[LDA] anatase TiO2 with 2 La for Ti and 2 interstitial Li in 8 formula units, lowest arrangement found, stress-free, space group P-1, the ideal anatase cell's axes a ≤ b (remark: the same calculation in r2SCAN+rVV10 missed its lab check; the anatase cell is partly reconstructed): ω_soft (E ∥ a) = 99 cm-1, soft phonon frequency for polarization along b = 175 cm-1, soft-mode frequency along the c axis = 223 cm-1, soft-mode fraction of the ionic dielectric constant along a = 0.17, soft-mode fraction of the ionic dielectric constant along b = 0.16, soft-mode fraction of the ionic dielectric constant along c = 0.26
[rev-vdW-DF2] SiF3 adsorbed on the Mo(111) surface: smallest bond length between F of the adsorbate and Mo of the surface = 2.33 angstrom, smallest bond length between Si of the adsorbate and Mo of the surface = 2.48 angstrom, F-Si bond length of the adsorbed species = 1.70 angstrom